{"compound": "Bi2O2Te", "space_group": "I4/mmm", "system": "+1.6% biaxial strain in the (110) plane", "method": "r²SCAN", "strain along the (110) plane normal [%]": -0.931}
{"compound": "Mg3Pt2Au", "space_group": "P4/mmm", "system": "-1.5% biaxial strain in the (110) plane", "method": "r²SCAN", "strain along the (110) plane normal [%]": 1.346}